Simulation summary

With LDA, we obtain for Ru2InSn [P4/mmm, No. 123] a calculated E_gap of 0.00 eV.